Calculated properties

Within r2SCAN+rVV10, orthorhombic AgTaO(SeO3)2 (space group Cmcm, #63) is found to have an EFG Vzz (Ag) of 13.0 ×10²¹ V/m², an EFG asymmetry parameter η at the Ag site of 0.16, an EFG Vzz (Ta) of -30.6 ×10²¹ V/m², an EFG asymmetry parameter η at the Ta site of 0.03, a magnitude of the Ta quadrupole coupling constant of 2347 MHz and a highest Ta NQR frequency of 503 MHz. Within r2SCAN, cubic Yb4As3 (space group I-43d, #220) is found to have a 5d-projected local density of states at the Fermi level per eV per ytterbium atom of 0.088, a 4f-projected local density of states at the Fermi level per eV per ytterbium atom of 3.51, a 4s-projected local density of states at the Fermi level per eV per arsenic atom of 0.004 and a 4p-projected local density of states at the Fermi level per eV per arsenic atom of 0.093. triclinic C14H16CuF6N8O6S2 (space group P-1, #2) was studied in r2SCAN+rVV10, where its average net Bader charge per F atom equals -0.68 e. ScTi3Pd12 (space group P4/mmm) was studied in r2SCAN, where its V/N equals 15.0 Å3/atom. Within r2SCAN+rVV10, trigonal TbAl3Cl12 (space group P3112, #151) is found to have an average net Bader charge per Tb atom of 2.14 e, an average net Bader charge per Al atom of 2.46 e and an average net Bader charge per Cl atom of -0.79 e. tetragonal BiMnO4 (space group I41/a, #88) was studied in r2SCAN+U, where its V/N equals 12.5 Å3/atom. Within r2SCAN+rVV10, triclinic In2SiSe3 (space group P-1, #2) is found to have a mean atoms-in-molecules (AIM) basin volume for In of 29.0 Å3, a mean atoms-in-molecules (AIM) basin volume for Si of 8.2 Å3 and a mean atoms-in-molecules (AIM) basin volume for Se of 33.1 Å3. Within r2SCAN+U, tetragonal Sr2CuFeO6 (space group P4/mmm, #123) is found to have a saturation magnetization of 0.037 T and a spin polarization of the density of states at the Fermi level of -28 %. monoclinic MnCr2Te6 (space group C2/m, #12) was studied in r2SCAN+rVV10, where its incompressibility equals 36 GPa. monoclinic (ClF2)(AsF6) (space group C2/c, #15) was studied in r2SCAN+rVV10, where its computed minimum direct band gap equals 4.13 eV. orthorhombic Fr3TlAs (space group Cmcm, #63) was studied in r2SCAN+rVV10, where its E_f equals -0.32 eV atom⁻¹. YTiRu2 (space group P4/mmm) was studied in r2SCAN, where its distance between the nearest titanium and ruthenium atoms equals 2.68 Å and its distance between the nearest yttrium and ruthenium atoms equals 2.93 Å.